Calculated properties

We ran DFT (LDA) on InGaS3 in Cm and found that its shortest S–neighbor distance in the first coordination shell is 2.288 Å and its distance from sulfur to the furthest atom in its first coordination sphere is 2.671 Å.
When ordered K<sub>1.5</sub>Na<sub>1.5</sub>Cu<sub>3</sub>As<sub>2</sub> in Cm, #8 is calculated with PBE+D3, the directional harmonic mean hole mass ⟨1/m<sub>h</sub>*⟩⁻¹ is 0.465 m_e.
When half-Heusler TiPtGe in F-43m (+0.8% biaxial strain in the (001) plane) is calculated with WC (remark: doubtful), the electron effective mass is 0.53 m_e.
When Pb3 S2 Se3 Te1 Zn3 in P31m, #157 is calculated with DFT (PBE), the atomic volume is 30.2 Å3/atom.
We ran SevenNet-0 (machine-learned potential) on Ag3 Ba2 La1 O6 in P4/mmm, #123 (under biaxial strain of +4.5% in the (110) plane) and found that its strain energy is 23.16 meV atom⁻¹ and its mean in-plane stress σ<sub>∥</sub> (positive = tensile) is 4.370 GPa.
We ran DFT (PBEsol) on O3 Y2 in P-3m1, #164 (cell parameters taken from La<sub>2</sub>O<sub>3</sub>) and found that its min. optical phonon freq. at Γ (imag. as negative) is -71.52 1/cm.
We ran DFT (PBEsol) on Fe4 Mn1 Ni3 Pt2 in P4mm, #99 and found that its density of states within about 0.2 eV of the Fermi energy is 0.828 states/eV per atom, its spin polarisation near the Fermi level is -45.82 % and its largest atomic spin magnetic moment is 3.275 Bohr magnetons.
When Ca1 Pb2 in P6<sub>3</sub>/mmc, #194 (under biaxial strain of -2% in the (0001) plane) is calculated with DFT (r2SCAN), the atomic volume is 31.5 Å3/atom.